Simulation summary

Formula  Space group  Case  Theory  Calculated band gap [eV]  observed
InGaSeTe  No. 156  two-dimensional (2D) nanosheet, 3 layers  rVV10  0.0  -
LiAgAlGaS4  No. 82  -  WC  2.2  -
(100)-oriented BeZnSn2As4 surface  No. 121  5.8 Å film  PBEsol  0.0  -
Pd8Au3  C2/m  (100) surface, 8.5 Å film  r²SCAN  0.0  -
(11-20)-oriented WMoCrC3 surface  No. 156  8.5 Å film  HSEsol  0.0  -
K3Na3AsP2H3  No. 146  -  BLYP  0.9  -
Ag2NiAlTe4  No. 5  -  PBEsol+DMFT  0.0  -
(001)-oriented ZrPtGa2 surface  No. 62  9.8 Å film  HSE06  0.0  -
CsK3Sc2In2O8  No. 12  -  r²SCAN  3.2  -
V4SnC2Se  P-6m2  -  SOGGA  0.0  -
bismuth orthoniobate  No. 36  -  HSE06  3.7  BiNbO4 (phase not stated): band gap = 3.5 eV
(110)-oriented HfPt2 surface  No. 139  12.1 Å film  HSE06  0.0  -